Simulation summary

Ru(0001) (clean) vs. a-SiO2 (4.1 OH nm⁻²), initial uptake of (1-ethyl-1,4-cyclohexadiene)(ethylbenzene)ruthenium after the inhibitor aniline (100 Pa; a layer with a one-molecule gap in each cell wherever it stays), precursor supplied at 10 Pa / transition-state theory on r²SCAN+rVV10 (no better than guessing on published processes) (remark: this method missed its lab check on sticking probabilities; first steps on ideal surfaces, not a film's selectivity; one patch of a glass that a learned potential made; the limits are for a further step that takes 1 s or no time; the reference surface relaxed to a lower form; the slab has a lower form; this approach missed its lab check on selectivity; uptake on Ru(0001) may be too high; uptake on SiO2 is rough) / lower limit of log10 of the uptake rate on Ru(0001) over that on SiO2 (150 °C): 0.0 / lower limit of log10 of the uptake rate on Ru(0001) over that on SiO2 (250 °C): 0.2 / lower limit of log10 of the uptake rate on Ru(0001) over that on SiO2 (350 °C): 0.9 / upper limit of log10 of the uptake rate on Ru(0001) over that on SiO2 (150 °C): 4.4 / upper limit of log10 of the uptake rate on Ru(0001) over that on SiO2 (250 °C): 7.4 / upper limit of log10 of the uptake rate on Ru(0001) over that on SiO2 (350 °C): 8.5